First-principles data

crystal	space group	functional	incompressibility [GPa]
C₃H₈Cl₅N₂NaO₂Os	P1̄	r²SCAN+rVV10	17